First-principles data

Formula; Symmetry; Method; Remark; Energy of mixing from BaPb2 and CaPb2 in the Pnma structure [meV/atom]
BaCa₇Pb₁₆; Pm, No. 6; PET-MAD-S 1.6 (machine-learned potential); doubtful: the cell and its end members may not have kept one structure; 9.393
Ba₇CaPb₁₆; Pm, No. 6; DFT (PBEsol); -; 1.849